According to r²SCAN, ABW-type AlRbSiO4 (at 300 K) has a κ-weighted median phonon group velocity for transport along the most conductive direction of 1.9 km s⁻¹.

According to r²SCAN, a-(TiO2)0.592(Bi2O3)0.232(Nb2O5)0.176 (remark: a learned potential made the glass) has a static dielectric constant of 31.211.

According to r2SCAN with spin–orbit coupling, pyrochroite Mn(OH)2 (P-3m1) has an orbital magnetic moment of manganese with spins along [0.50 1 0.11] of 0.002 Bohr magnetons and an orbital magnetic moment of manganese with spins along [−0.14 −0.28 1] of 0.002 Bohr magnetons.

At the r²SCAN level, NiY2P (P21/m) shows an energy above the hull (EAH) of 95 meV/atom, an E_coh per atom of 5.10 eV per atom, a N(E_F) of 0.23 per eV per atom, a band value of the electronic specific heat coefficient of 2.20 mJ/(mol K²) and a ρ of 5.45 g cm⁻³.

According to r2SCAN+rVV10, a neutral Sr vacancy in SrBiS2F (P4/nmm) (Sr-rich) has an E_f (unrelaxed) of 10.38 eV.

At the r2SCAN+rVV10 level, the 197Au Mössbauer resonance in AuKBr2 (R-3m) shows an Au quadrupole splitting of -3.83 mm/s, a principal EFG component V_zz at the Au site of -36.1 ×10²¹ V/m² and an EFG asymmetry parameter η at the Au site of 0.00.

According to r2SCAN with spin–orbit coupling, Pd3NiFe4 (C2/m) has a magnetocrystalline anisotropy coefficient of 0.26 MJ/m³, a magnetic anisotropy energy (MAE) of 0.034 meV per magnetic atom, an anisotropy field B_a of 0.42 T, a magnetic hardness parameter κ of 0.37 and a theoretical (BH)_max of 374 kJ/m³.

At the r²SCAN level, SrAg2F8 (I422) shows a u_rms,∥c(Ag, 298 K) of 0.144 Å, an Ag RMS displacement ⊥ c at 298 K of 0.112 Å, a u_rms,∥c(Sr, 298 K) of 0.106 Å, a Sr RMS displacement ⊥ c at 298 K of 0.126 Å, a u_rms,∥c(F, 298 K) of 0.196 Å and a F RMS displacement ⊥ c at 298 K of 0.164 Å.

At the r²SCAN level, the 197Au Mössbauer resonance in Au2AgIrBa8 (P2/m) shows an Au quadrupole splitting of 0.75 mm/s, a principal EFG component V_zz at the Au site of 6.89 ×10²¹ V/m² and an EFG asymmetry parameter η at the Au site of 0.43.

According to r2SCAN+rVV10 with HSE06 band edges, P63/mmc AgCoO2(0001) on P6322 BaAl2O4(0001) (remark: this method missed its lab check) has a conduction band offset (AgCoO2 relative to BaAl2O4) of -0.18 eV.

At the HSE06 with spin–orbit coupling level, hole transport in BeLiKF4 (P63) (remark: The holes are so heavy that they may hop rather than move in bands, which the calculation assumes) shows a peak τ-scaled power factor σS²/τ at 300 K of 13 ×10¹⁰ W/(m K² s) and a peak τ-scaled power factor σS²/τ at 600 K of 12 ×10¹⁰ W/(m K² s).

At the r²SCAN level, the 197Au Mössbauer resonance in AuCuCa3 (C2/m) shows an Au quadrupole splitting of -1.50 mm/s, a principal EFG component V_zz at the Au site of -14.0 ×10²¹ V/m² and an EFG asymmetry parameter η at the Au site of 0.20.

According to HSE, interstitial Co in amorphous Ta2O5 (remark: this method missed its lab check; a learned potential made the glass; only 3 of 6 sites gave a value) has a 1σ site-to-site variation in the vertical trap level above E_V, charge state change 0 to +1 of 0.47 eV.

According to r²SCAN, amorphous CaO/4H-SiC (remark: a learned potential made the glass) has a gate dielectric density of 2.974 g cm⁻³ and an optical dielectric constant of the insulator of 3.377.

According to GW (G0W0 from r2SCAN), InCoSr3O6 (R-3c) has a spectral weight of the quasiparticle peak at the CBM of 0.71.

Experimentally, Si (Fd-3m) has a defect level below the conduction band of 0.16 eV (for Cu, double acceptor, substitutional). At the HSE level, a substitutional Cu dopant in Si (elemental silicon) shows an E(−/2−) - E_VBM of 1.02 eV and an E_CBM - E(−/2−) of 0.13 eV.

In the lab, the interface of AlSb with InAs shows a valence band offset of 0.13 eV (in size). According to r2SCAN+rVV10 with dielectric-dependent hybrid r2SCAN band edges, the InAs(100)/AlSb(100) heterojunction, fit 2 has a valence band offset (InAs relative to AlSb) of -0.09 eV.

According to r2SCAN+rVV10 with HSE06 band edges, Gd replacing Cd in Cd3MgTe4 (I-42m) (site 4d at 0 0.5 0.25, in the growth that favours it most) has a formation energy with the Fermi level at midgap of 0.98 eV.

According to r²SCAN, PtMnCaGe2 (I-4m2) has a principal EFG component V_zz at the Pt site of -2.65 ×10²¹ V/m² and an EFG asymmetry parameter η at the Pt site of 0.81.

According to r²SCAN, the 197Au Mössbauer resonance in Sn4Au4Zr3 (I-42m) has an Au quadrupole splitting of 0.61 mm/s, a principal EFG component V_zz at the Au site of 5.59 ×10²¹ V/m² and an EFG asymmetry parameter η at the Au site of 0.44.

At the r2SCAN with HSE06 band edges level, interstitial O in TiO2-II (Pbcn) (in the growth that favours it most) shows a ΔE_f(q = +2) with the Fermi energy at the VBM of 1.04 eV.

According to HSE06 with spin–orbit coupling, BaGe2P2 (P42mc) has a thermoelectric power of the undoped crystal at 600 K of -55 μV K⁻¹.

At the r2SCAN with HSE06 band edges level, Hf on Ta's site in BaTaF7 (Pa-3) (in the growth that favours it most) shows a formation energy with the Fermi level at midgap of -0.46 eV.

According to r2SCAN shifted to the HSE06 gap, KNiScS3 (P21/m) has a real part of the complex refractive index at 589 nm of 2.10.